LaInSn3Se5 (R3m) by r2SCAN -> density 5.63 g/cm³, energy above competing phases 98 meV/atom, cohesive energy 3.72 eV/atom
Bi2Nb9O7 (I4mm) by r2SCAN -> density 8.18 g/cm³, cohesive energy 6.24 eV/atom, states at Fermi level 0.389 per eV per atom